Simulation summary

GGA-PBEsol predicts that the point defect Hf_Zr (7-fold site) in Zr5Te4 (I4/m) (1 in 15) has an energy of substitution of 0.40 eV. GAM gives I substituting for S (next to 4 Zn) in CdZn4S2Se3 (Imm2) (1 in 6) (remark: doubtful: it includes the strain energy of another functional's geometry) an energy of substitution of 1.66 eV. r²SCAN+D3(BJ) predicts that the point defect Ir_Se (site 3 of 3) in ZrSe3 (P21/m) (1 in 24) (remark: doubtful: it includes the strain energy of another functional's geometry) has an energy of substitution of 4.07 eV. PET-OMat-S (machine-learned potential) predicts that the point defect As_S in Na2CoS2 (Ibam) (1 in 12) has an energy of substitution of 1.35 eV.